Simulation summary

Compound & Space group & System & Method & Remark & Result \\
\hline
monoclinic hafnium(IV) oxide & #14 & In atom occupying a Hf lattice site, N↑ − N↓ equivalent to 2 μB at q = +1 and 1 μB at q = 0 & HSE06 hybrid DFT & the same atoms are lower as another defect & mass-weighted atomic displacement between the relaxed +1 and 0 charge states 3.20 amu^½ Å; max. atomic displacement, +1/0 0.16 Å \\
beta-trisilicon tetranitride & - & Ti interstitial defect, N↑ − N↓ equivalent to 2 μB at q = +2 and 3 μB at q = +1 & HISS & - & mass-weighted atomic displacement between the relaxed +2 and +1 charge states 0.64 amu^½ Å; max. atomic displacement, +2/+1 0.05 Å \\
low quartz (silicon(IV) oxide) & - & Cu interstitial defect, μ_tot(q = +2) = 1 μB, μ_tot(q = +1) = 0 μB, q = +1 in a metastable atomic configuration & HISS & - & mass-weighted atomic displacement between the relaxed +2 and +1 charge states 15.30 amu^½ Å; max. atomic displacement, +2/+1 1.79 Å \\
wurtzite gallium mononitride & #186 & Au interstitial defect, μ_tot(q = +1) = 0 μB, μ_tot(q = 0) = 1 μB, q = +1 in a metastable atomic configuration & HISS & - & mass-weighted atomic displacement between the relaxed +1 and 0 charge states 5.44 amu^½ Å; max. atomic displacement, +1/0 0.60 Å \\